First-principles data

r2SCAN+SOC run on ScZrN2 [R-3m] (remark: doubtful: it includes the strain energy of another functional's geometry) finished: formation energy from the elements = -2.11 eV per atom
DFT (PBEsol) run on Mg2B [P-3m1] finished: formation energy from the elements = -0.05 eV per atom
r2SCAN+D3(BJ)-ATM run on Ag3CuIn3 [P63/mmc] finished: formation energy from the elements = 0.03 eV per atom
DFT (r2SCAN) run on ordered Ca2AgIn0.5Ga0.5 [R-3m] finished: formation energy from the elements = -0.40 eV per atom
hybrid DFT (HSE06) run on Ru2CoAl3 [P4/nmm] (remark: doubtful: it includes the strain energy of another functional's geometry) finished: formation energy from the elements = -0.73 eV per atom
DFT (PBEsol) run on Ba3PbCu4Te8 [I4mm] finished: formation energy from the elements = -0.72 eV per atom
optB88-vdW run on Nb2CuAl3 [P63/mmc] finished: formation energy from the elements = -0.39 eV per atom
r2SCAN+D4+SOC run on RbZnInAs2 [C2/m] (remark: doubtful: it includes the strain energy of another functional's geometry) finished: formation energy from the elements = -0.45 eV per atom
vdW-DF-cx run on Au3In [Pmmn] (remark: doubtful: it includes the strain energy of another functional's geometry) finished: formation energy from the elements = -0.13 eV per atom
PET-OMat-S (machine-learned potential) run on Hf4FeSi [P4/mcc] finished: formation energy from the elements = -0.43 eV per atom
PET-OMat-S (machine-learned potential) run on Co4Ni5Pt [Amm2] finished: formation energy from the elements = -0.03 eV per atom
hybrid DFT (HSE06) run on Mn4AlSnC2 [P-6m2] (remark: not the ground state; doubtful: it includes the strain energy of another functional's geometry) finished: formation energy from the elements = 0.35 eV per atom
DFT (r2SCAN) run on VMoC [P3m1] finished: formation energy from the elements = -0.39 eV per atom
DFT (r2SCAN) run on Au4Cu2Li2Zn [C2/m] finished: formation energy from the elements = -0.28 eV per atom
DFT (r2SCAN) run on ZrHf2S6 [P-31m] (remark: doubtful: it includes the strain energy of another functional's geometry) finished: formation energy from the elements = -1.83 eV per atom
SevenNet-0 (machine-learned potential) run on NbV2C2 [R-3m] finished: formation energy from the elements = -0.50 eV per atom
MACE-MPA-0 (machine-learned potential) run on B3 LiCl finished: formation energy from the elements = -1.93 eV per atom; vs experiment: LiCl (cubic, Fm-3m): formation enthalpy -408 kJ/mol
SevenNet-0+D3(BJ) (machine-learned potential) run on ZrSnSSe3 [Pm] finished: formation energy from the elements = -0.92 eV per atom
DFT (r2SCAN) run on RuCo2Cu4Au2 [Immm] finished: formation energy from the elements = 0.20 eV per atom
hybrid DFT (HSE06) run on La3Ga6SiGe5 [R3] finished: formation energy from the elements = -0.47 eV per atom
DFT (PBEsol) run on CaMg2Zn9 [C2/m] (remark: doubtful: it relaxed to a cell whose proportions differ from the given one's by over 8%) finished: formation energy from the elements = -0.20 eV per atom
DFT (r2SCAN) run on ordered Ta0.5Nb2.5GaN [Amm2] finished: formation energy from the elements = -0.80 eV per atom
BEEF-vdW run on RuCo5Al6 [Cmmm] (remark: doubtful: it includes the strain energy of another functional's geometry) finished: formation energy from the elements = -0.62 eV per atom
r2SCAN+SOC run on CaAgGe2 [Pnma] (remark: doubtful: it includes the strain energy of another functional's geometry) finished: formation energy from the elements = -0.39 eV per atom
RPA@r2SCAN run on ordered Li2Ba0.5Sr0.5O2 [C2/m] (remark: doubtful: it includes the strain energy of another functional's geometry) finished: formation energy from the elements = -2.28 eV per atom
PET-OMat-S (machine-learned potential) run on CoPt4Ni2Cu [P4mm] finished: formation energy from the elements = -0.11 eV per atom
r2SCAN+SOC run on TiZnGa [P-6m2] finished: formation energy from the elements = -0.39 eV per atom
DFT (PBEsol) run on ordered Sr0.5Ca0.5Cu2O2 [I-4m2] finished: formation energy from the elements = -1.38 eV per atom
PET-MAD-S 1.6 (machine-learned potential) run on VSn2Se6 [R-3], 2D sheet, 1 layer thick (remark: doubtful: it includes the strain energy of another functional's geometry) finished: formation energy from the elements = -0.47 eV per atom
r2SCAN+rVV10 run on GeSb2Se4 [R3m] finished: formation energy from the elements = -0.23 eV per atom
r2SCAN+SOC run on Sr6Se2Te3S [Cm] (remark: doubtful: it includes the strain energy of another functional's geometry) finished: formation energy from the elements = -2.19 eV per atom
r2SCAN+rVV10 run on Ti2Cr [I4/mmm] finished: formation energy from the elements = 0.16 eV per atom